Relaxed structures from a DFT study of C on Si's site near the interface of SiO2 on the polar faces of 4H-SiC

They can include metastable forms and reference structures, such as a clean host or a free molecule. Learned potentials proposed many of the starting structures, and made any amorphous part.

A periodic cell (C183H16O126Si239), relaxed in HSE06:
564
Lattice="10.6704 11.089 0 -11.524 11.089 0 -0.8096 0.6209 25.9901" pbc="T T T"
C 4.06 4.643 0.513
C 3.633 15.73 0.506
C 3.172 7.635 0.63
C 0.97 5.31 0.732
C -4.94 6.875 0.708
C 6.16 6.868 0.709
C -7.926 7.635 0.65
C -2.817 9.048 0.704
C 8.282 9.037 0.71
C 7.54 12.142 0.742
C -3.544 12.175 0.726
C -6.585 12.733 0.657
C 4.513 12.729 0.661
C 0.5 16.405 0.712
C 1.89 2.39 0.771
C -1.083 3.063 0.802
C -1.912 6.08 0.811
C 0.186 8.302 0.808
C -5.789 9.83 0.789
C 5.308 9.825 0.789
C -8.775 10.568 0.769
C 2.318 10.576 0.767
C -0.67 11.226 0.779
C 10.427 11.215 0.78
C 1.465 13.491 0.781
C -4.485 14.995 0.79
C 6.606 14.988 0.788
C -2.29 17.135 0.772
C -0.24 19.396 0.826
C -1.49 14.149 0.874
Si 2.753 5.862 1.177
Si -7.894 13.996 1.242
Si 3.207 13.995 1.245
Si 2.311 16.948 1.154
Si -6.217 8.098 1.343
Si 4.881 8.093 1.337
Si 1.898 8.831 1.347
Si 7.038 10.331 1.279
Si -4.056 10.351 1.266
Si -5.786 16.227 1.302
Si 5.31 16.229 1.299
Si -3.648 18.401 1.317
Si 0.609 3.589 1.395
Si -2.36 4.332 1.399
Si -0.224 6.597 1.442
Si -3.241 7.337 1.351
Si -1.11 9.518 1.377
Si -7.059 11.055 1.37
Si 4.036 11.051 1.37
Si -10.061 11.76 1.391
Si 1.035 11.768 1.394
Si -4.921 13.28 1.357
Si 6.174 13.272 1.363
Si 0.188 14.687 1.419
Si -2.775 15.414 1.399
Si 1.472 19.92 1.362
Si -1.539 20.603 1.391
Si -1.887 12.463 1.523
Si 9.208 12.465 1.51
Si -0.649 17.693 1.451
C 2.752 5.85 3.128
C 2.319 16.935 3.116
C -3.219 7.33 3.234
C -6.217 8.081 3.223
C 4.881 8.077 3.219
C 1.909 8.813 3.235
C -4.059 10.325 3.189
C 7.038 10.318 3.195
C -7.059 11.045 3.248
C 4.038 11.042 3.247
C -4.926 13.249 3.242
C 6.171 13.247 3.245
C -7.901 13.994 3.168
C 3.199 13.994 3.171
C -5.795 16.207 3.201
C 5.302 16.208 3.198
C -3.634 18.405 3.212
C 1.482 19.903 3.244
C 0.622 3.616 3.271
C -2.36 4.366 3.269
C -0.219 6.58 3.293
C -1.094 9.531 3.26
C -10.052 11.764 3.269
C 1.045 11.766 3.271
C 9.178 12.485 3.342
C 0.203 14.709 3.288
C -2.785 15.459 3.27
C -0.642 17.668 3.299
C -1.522 20.619 3.269
C -1.92 12.482 3.353
Si 2.344 4.133 3.825
Si 4.45 6.347 3.825
Si -4.502 8.582 3.834
Si 6.6 8.572 3.825
Si -6.212 14.483 3.847
Si 4.887 14.483 3.848
Si 1.922 15.222 3.832
Si 4.02 17.437 3.819
Si 0.213 1.902 3.927
Si -0.65 4.852 3.895
Si -3.658 5.605 3.855
Si 1.5 7.08 3.853
Si -1.513 7.814 3.888
Si -7.487 9.316 3.871
Si 3.61 9.313 3.867
Si 0.622 10.033 3.883
Si -2.369 10.757 3.906
Si 8.728 10.758 3.905
Si -5.349 11.527 3.864
Si 5.747 11.522 3.865
Si -8.336 12.275 3.862
Si 2.762 12.275 3.862
Si -0.213 12.992 3.932
Si -3.223 13.731 3.895
Si 7.874 13.73 3.896
Si -1.075 15.942 3.901
Si -4.084 16.691 3.854
Si 1.075 18.167 3.856
Si -1.939 18.899 3.889
Si 0.194 21.123 3.888
C 2.345 4.13 5.735
C -3.654 5.602 5.745
C 4.454 6.347 5.727
C 1.496 7.078 5.747
C -4.506 8.572 5.734
C 6.595 8.567 5.727
C -6.21 14.474 5.746
C 4.889 14.475 5.746
C 1.922 15.22 5.74
C -4.081 16.691 5.745
C 4.026 17.437 5.724
C 1.07 18.167 5.749
C 0.203 1.901 5.799
C -0.653 4.854 5.772
C -1.511 7.813 5.769
C -7.488 9.31 5.763
C 3.61 9.308 5.76
C 0.623 10.034 5.776
C -2.373 10.757 5.784
C 8.726 10.759 5.782
C -5.352 11.511 5.755
C 5.745 11.509 5.755
C -8.338 12.267 5.763
C 2.76 12.267 5.762
C -0.223 12.991 5.802
C -3.226 13.728 5.774
C 7.872 13.726 5.773
C -1.08 15.944 5.776
C -1.938 18.9 5.77
C 0.196 21.123 5.779
Si 0.642 3.633 6.382
Si -2.368 4.366 6.372
Si 2.764 5.848 6.382
Si -0.214 6.583 6.37
Si -3.231 7.333 6.36
Si -6.211 8.072 6.369
Si 4.888 8.07 6.366
Si -9.187 8.803 6.391
Si 1.91 8.802 6.388
Si -1.085 9.535 6.4
Si -4.081 10.282 6.398
Si 7.017 10.279 6.393
Si -7.058 11.031 6.393
Si 4.04 11.03 6.39
Si -10.04 11.762 6.407
Si 1.058 11.761 6.405
Si -1.944 12.488 6.387
Si 9.154 12.488 6.387
Si -4.937 13.231 6.379
Si 6.161 13.23 6.377
Si -7.909 13.986 6.389
Si 3.19 13.986 6.389
Si 0.217 14.723 6.383
Si -2.796 15.456 6.374
Si -5.794 16.205 6.36
Si 5.304 16.206 6.358
Si 2.339 16.938 6.385
Si -0.64 17.672 6.371
Si -3.658 18.42 6.361
Si -1.512 20.624 6.4
C -2.365 4.36 8.249
C -5.37 5.116 8.241
C -0.21 6.585 8.244
C -3.234 7.337 8.235
C -2.792 15.45 8.25
C -5.797 16.203 8.242
C -0.637 17.675 8.246
C -3.661 18.425 8.235
C 0.647 3.63 8.258
C 2.761 5.844 8.279
C -6.209 8.067 8.264
C 4.889 8.067 8.261
C -9.188 8.8 8.28
C 1.909 8.8 8.277
C -1.084 9.538 8.282
C -4.083 10.283 8.288
C 7.015 10.281 8.284
C -7.061 11.024 8.288
C 4.037 11.023 8.285
C -10.043 11.762 8.295
C 1.055 11.762 8.292
C -1.947 12.483 8.257
C 9.152 12.482 8.257
C -4.943 13.218 8.26
C 6.156 13.217 8.258
C -7.909 13.977 8.287
C 3.189 13.977 8.285
C 0.22 14.721 8.259
C 2.335 16.934 8.28
C -1.511 20.627 8.283
Si -1.055 3.107 8.848
Si -1.933 6.118 8.822
Si -1.482 14.197 8.848
Si -4.532 14.949 8.835
Si 6.566 14.949 8.833
Si -2.36 17.207 8.823
Si 1.054 5.348 8.91
Si -4.932 6.834 8.887
Si -7.906 7.569 8.916
Si 3.191 7.568 8.913
Si 0.2 8.303 8.899
Si -2.8 9.049 8.902
Si -5.788 9.786 8.923
Si 5.31 9.785 8.919
Si -8.764 10.525 8.918
Si 2.334 10.525 8.914
Si -11.76 11.268 8.909
Si -0.663 11.269 8.907
Si -3.649 12.009 8.916
Si 7.449 12.008 8.914
Si -6.641 12.743 8.943
Si 4.458 12.742 8.939
Si -9.612 13.492 8.927
Si 1.485 13.493 8.924
Si -7.489 15.698 8.918
Si 3.609 15.7 8.916
Si 0.628 16.438 8.91
Si -5.359 17.922 8.886
Si -0.227 19.392 8.901
Si -3.226 20.137 8.901
C -1.044 3.092 10.707
C -1.935 6.12 10.668
C -1.471 14.181 10.706
C -4.542 14.935 10.683
C 6.557 14.936 10.681
C -2.361 17.209 10.669
C 1.052 5.34 10.818
C -4.932 6.831 10.782
C -7.903 7.567 10.82
C 3.194 7.566 10.818
C 0.194 8.294 10.787
C -2.802 9.045 10.794
C -5.789 9.784 10.827
C 5.309 9.783 10.822
C -8.77 10.523 10.806
C 2.328 10.524 10.8
C -11.765 11.273 10.799
C -0.668 11.274 10.796
C -3.646 12.012 10.825
C 7.452 12.011 10.823
C -9.616 13.497 10.832
C 1.482 13.499 10.827
C -7.486 15.695 10.824
C 3.612 15.698 10.821
C 0.626 16.431 10.817
C -5.359 17.918 10.781
C -0.232 19.383 10.79
C -3.229 20.133 10.794
C -6.645 12.738 10.871
C 4.454 12.738 10.865
Si -2.365 4.354 11.088
Si -2.792 15.442 11.088
Si -5.325 5.092 11.385
Si -0.258 6.56 11.392
Si -3.215 7.298 11.384
Si -9.2 8.798 11.419
Si 1.897 8.798 11.414
Si -1.084 9.542 11.391
Si -4.078 10.28 11.439
Si 7.02 10.279 11.437
Si -10.052 11.763 11.412
Si 1.045 11.764 11.404
Si 6.179 13.253 11.447
Si -5.753 16.18 11.386
Si -0.684 17.649 11.394
Si -3.643 18.387 11.383
Si -1.511 20.63 11.393
Si -1.51 1.424 11.453
Si 0.603 3.619 11.457
Si 2.764 5.842 11.452
Si -6.197 8.06 11.465
Si 4.901 8.059 11.46
Si -7.077 10.997 11.486
Si 4.022 10.997 11.477
Si -1.937 12.514 11.452
Si -4.919 13.253 11.451
Si -7.924 13.987 11.505
Si 3.175 13.99 11.497
Si 0.177 14.71 11.453
Si 2.338 16.932 11.451
C -2.359 4.334 12.811
C -2.786 15.423 12.811
C -5.28 5.078 13.264
C -0.287 6.527 13.29
C -3.197 7.265 13.277
C -9.221 8.79 13.293
C 1.876 8.793 13.286
C -1.082 9.555 13.259
C -4.079 10.277 13.327
C 7.017 10.276 13.325
C -10.051 11.76 13.27
C 1.048 11.764 13.259
C -5.709 16.166 13.265
C -0.713 17.616 13.292
C -3.625 18.353 13.276
C -1.511 20.641 13.26
C -1.517 1.447 13.43
C 0.561 3.619 13.411
C 2.782 5.854 13.355
C -6.18 8.051 13.407
C 4.917 8.051 13.401
C -7.082 10.976 13.411
C 4.018 10.977 13.399
C -1.943 12.537 13.427
C -4.905 13.263 13.382
C 6.193 13.264 13.376
C 0.135 14.712 13.403
C 2.357 16.943 13.354
C -7.946 14.002 13.471
C 3.155 14.008 13.457
Si -0.905 4.788 13.84
Si -3.46 5.433 13.786
Si -1.502 7.81 13.838
Si -1.332 15.877 13.839
Si -3.888 16.521 13.786
Si -1.931 18.897 13.839
Si -2.743 2.878 13.869
Si -6.543 6.293 13.919
Si 4.553 6.294 13.918
Si 1.419 7.068 13.888
Si -10.485 10.037 13.882
Si 0.617 10.043 13.877
Si -2.369 10.77 13.927
Si 8.726 10.768 13.928
Si -3.17 13.967 13.87
Si 0.992 18.154 13.892
Si 0.221 1.864 13.998
Si 2.242 4.192 14.041
Si -4.434 8.522 13.956
Si 6.662 8.521 13.955
Si -7.546 9.209 14.041
Si 3.553 9.211 14.028
Si -5.357 11.514 13.967
Si 5.741 11.516 13.962
Si -8.372 12.226 13.981
Si 2.733 12.233 13.956
Si -0.204 12.959 13.987
Si -6.178 14.5 13.961
Si 4.922 14.5 13.954
Si 1.818 15.281 14.036
C -2.38 4.403 15.127
C -2.805 15.492 15.127
H 1.255 7.141 15.334
H 0.832 18.222 15.339
O -6.306 6.152 15.547
O 4.79 6.158 15.546
O -1.557 7.936 15.467
O -10.444 10.191 15.527
O 0.668 10.212 15.521
O -1.987 19.022 15.468
O -4.105 8.553 15.586
O 6.99 8.551 15.585
O 3.319 8.932 15.644
O -2.362 10.502 15.557
O 8.732 10.5 15.558
O -5.466 11.526 15.583
O 5.633 11.536 15.578
O -8.595 12.09 15.612
O 2.522 12.114 15.585
O -0.002 12.744 15.646
O -6.015 14.716 15.59
O 5.088 14.711 15.584
O 0.415 1.635 15.66
O 1.982 4.479 15.655
O -7.781 8.93 15.66
O 1.559 15.565 15.651
Si -2.609 8.991 16.12
Si -3.039 20.078 16.122
H -2.398 4.443 16.213
Si -10.021 11.6 16.238
Si 1.099 11.63 16.211
H -2.822 15.534 16.212
Si -6.346 16.001 16.516
Si 4.753 15.992 16.514
H -0.719 1.758 17.073
Si 2.388 5.13 17.089
O 2.422 6.744 17.078
Si -8.032 8.235 17.121
Si 3.056 8.238 17.101
Si -5.312 11.832 17.146
Si 5.772 11.827 17.146
H -1.137 12.845 17.076
Si 1.968 16.21 17.088
O 2.02 17.823 17.084
O 7.004 12.843 17.349
O -4.087 12.865 17.32
O 3.445 15.64 17.394
O -7.655 15.66 17.398
O -4.839 5.268 17.653
O -2.346 8.92 17.687
O -6.647 12.538 17.746
O 4.437 12.542 17.738
O -5.262 16.359 17.652
O -2.775 20.009 17.689
O -6.58 8.195 17.813
O 4.505 8.174 17.796
O -9.94 11.426 17.845
O 1.219 11.491 17.811
O -1.089 1.531 17.934
O -5.033 10.402 17.864
O 6.038 10.389 17.852
O -1.521 12.62 17.933
O 2.056 9.09 18.046
O -9.045 9.057 18.081
O 1.498 4.585 18.324
O 1.07 15.668 18.318
Si -2.926 13.235 18.379
Si 8.173 13.211 18.399
O -2.404 3.743 18.539
O -2.811 14.854 18.52
Si -5.523 9.07 18.649
Si 5.557 9.052 18.631
O -2.169 6.446 18.701
O -2.578 17.549 18.73
Si -2.713 7.958 18.927
Si 1.467 10.314 18.925
Si -3.155 19.053 18.93
O -4.322 8.066 19.043
Si -9.648 10.266 18.976
O -4.767 19.132 19.011
Si -6.987 13.299 19.139
Si 4.108 13.298 19.138
Si -5.237 5.025 19.246
Si -5.656 16.119 19.247
O -8.55 13.684 19.262
O 2.552 13.697 19.29
O -6.062 14.569 19.407
O 5.045 14.56 19.408
Si -2.424 5.049 19.496
Si -2.835 16.141 19.505
Si 1.875 3.704 19.644
O 0.06 10.018 19.648
Si 1.433 14.795 19.649
H -6.702 17.02 19.72
H 4.379 17.008 19.715
O -3.363 12.527 19.766
O 7.776 12.481 19.788
O -0.328 21 19.793
O 4.861 9.541 19.99
O -6.216 9.565 20.008
O -3.899 5.219 20.136
O 2.508 10.644 20.143
O -4.316 16.299 20.135
O 0.518 3.003 20.18
O -8.582 10.642 20.156
O 0.078 14.076 20.166
O -2.03 8.547 20.252
O 4.525 12.24 20.275
O -6.58 12.254 20.291
O -2.537 19.669 20.269
O -1.336 4.831 20.663
Si -7.043 10.765 20.676
Si 4.053 10.753 20.66
O -1.755 15.903 20.677
Si -1.009 9.664 20.803
O 2.431 4.643 20.872
O 1.958 15.756 20.875
Si -1.466 20.685 20.906
Si -0.521 3.58 21.293
O -1.882 10.933 21.291
Si -2.869 12.216 21.264
Si 8.264 12.207 21.296
Si -0.952 14.637 21.299
O 9.262 10.929 21.371
O -1.545 2.426 21.735
O -1.995 13.499 21.737
O 1.051 6.684 21.754
O 0.486 17.692 21.88
O -0.231 9.008 22.064
Si 1.65 5.234 22.171
O -6.604 10.692 22.235
O 4.509 10.675 22.212
O -4.192 11.999 22.188
O 6.926 12.002 22.21
Si 1.184 16.267 22.213
O -0.861 19.919 22.209
O 0.412 4.203 22.484
O -0.003 15.183 22.506
Si 0.207 7.63 22.758
Si -0.344 18.581 22.942
Si -5.486 11.538 23.065
Si 5.622 11.508 23.061
O -1.116 6.797 23.224
O 2.524 5.496 23.508
O 2.101 16.53 23.522
O -1.605 17.672 23.506
O -6.281 12.694 23.836
O 4.804 12.631 23.855
O 1.169 7.917 24.034
O -2.267 4.473 24.127
O 0.685 18.942 24.141
O -7.422 14.797 24.242
O -1.341 2.048 24.34
O -6.022 6.015 24.315
O -7.182 8.187 24.291
O 3.953 8.227 24.287
O -4.428 8.282 24.3
O -8.769 10.088 24.329
O 2.353 10.134 24.341
O 6.16 10.611 24.28
O -4.954 10.676 24.311
O -0.014 11.317 24.349
O 3.757 14.793 24.253
O -2.567 15.792 24.324
O -6.467 17.098 24.318
O -4.806 19.304 24.338
O -2.412 10.474 24.352
O -11.101 11.275 24.35
O -8.873 12.652 24.376
O 2.211 12.695 24.385
O -1.727 13.243 24.367
O -2.812 21.484 24.361
Si -1.505 5.886 24.491
Si -7.856 16.271 24.615
Si 3.27 16.257 24.613
C -1.89 17.008 24.669
Si -5.784 7.536 24.831
Si 5.321 7.522 24.836
Si -8.678 8.549 24.795
Si 2.446 8.582 24.77
Si -3.785 9.715 24.843
Si 7.327 9.671 24.848
Si -7.435 13.3 24.762
Si 3.672 13.295 24.767
Si -9.6 11.32 24.916
Si 1.489 11.352 24.915
Si 9.631 11.646 24.909
Si -1.476 11.718 24.904
Si -2.302 3.135 25.07
Si -2.655 14.343 25.13
O -0.099 5.675 25.312
O -0.651 16.725 25.299
O -2.759 17.862 25.34
O -2.543 6.776 25.369
O 7.021 13.24 25.358
O -4.02 13.32 25.358
H 0.997 3.018 25.667
H -4.842 4.505 25.684
H -0.643 8.88 25.704
H -6.637 10.456 25.687
H 4.469 10.457 25.687
H 0.565 14.127 25.677
H -5.265 15.603 25.686
H -1.071 19.965 25.724
